First-principles data

Formula  System  Theory  Remark  Coverage-induced shift of the transition-state energy from its clean-surface value, both relative to the gas phase [eV]
surface reaction HCOOH* → COOH* + H* over Rh(111) in the presence of 1.3 adsorbed acac groups per nm²  1.57 nm² cell, acac: acetylacetonate  r2SCAN+rVV10//rev-vdW-DF2  the same calculation in rev-vdW-DF2 missed its lab check on clean surfaces' barriers; the slab's lower magnetic state isn't used; the clean surface's value is doubtful; the clean surface's cell may differ in width  -0.10
reaction Ru(cymene)(chd)* → Ru(chd)* + cymene* on Ru(0001) precovered with 3.8 NH per nm²  1.59 nm² cell, chd: 1,3-cyclohexadiene, cymene: p-cymene  RPBE//rev-vdW-DF2  the clean surface's value is doubtful; DFT didn't follow the whole path; the saddle is mainly another motion than the bond's breaking; it binds differently on the clean surface  0.81